First-principles data

compound & symmetry & system & method & remark & highest-frequency Γ mode without LO–TO splitting [cm^-1] \\
\hline
palladium tetrafluoride & Fdd2 & - & GGA-PBEsol & without LO-TO splitting & 660 \\
silicon tetrafluoride & I-43m & external pressure of 2 GPa & HSE06+D3 & without LO-TO splitting & 987 \\
MoNTi & P4/nmm & keeping the HfMoN lattice & r2SCAN meta-GGA & without LO-TO splitting & 527 \\
ordered TlOCl0.5I0.5 & Pmm2 & under biaxial strain of +1.2% in the (001) plane & r²SCAN+D3(BJ) & without LO-TO splitting & 527 \\